{"compound": "SrSn5Te6", "space_group": "C2/m", "method": "GGA-PBEsol", "remark": "doubtful: the gap is so narrow that the bands may be inverted", "directional harmonic mean hole mass ⟨1/mh*⟩⁻¹ [m₀]": 0.087}
{"compound": "C11H13ClN2O", "space_group": "P-1, triclinic", "system": "+1% [100] uniaxial strain", "method": "rVV10", "remark": "doubtful", "directional harmonic mean hole mass ⟨1/mh*⟩⁻¹ [m₀]": 3.912}